First-principles data

compound	space group	case	theory	theoretical smallest direct gap [eV]
trigonal Sn₂GeSeTe₂	P3m1	(11-20) surface plane, 4.3 Å thick film	HSE	1.517
rhombohedral MgAl₂N₂	R-3m	(11-20) surface plane, 6.1 Å thick film	DFT-LDA	0.961
InAs (indium arsenide)	-	(110)-cut slab, ≈9 Å thick, As → N substitution at the outermost As sites	PBE0@PBE	0.658
HfZrSn2S8	Pm	sheet, 1 layer	HSE06@PBE	2.610